First-principles data

HSE06 hybrid DFT run on sapphire (alumina), oxygen self-interstitial (O_{i}), charge -1, spin 1/2, about C2 symmetry (remark: this charge is never the stable one) finished: net spin on all the Al atoms = -0.02 electrons, net spin on all the O atoms = 1.02 electrons
PBEsol on HSE06 geometries run on aluminum nitride, aluminum-on-nitrogen antisite defect (AlN), charge +3, spin 1/2, about C1 symmetry (remark: this charge is never the stable one) finished: net spin on all the Al atoms = 0.70 electrons, net spin on all the N atoms = 0.30 electrons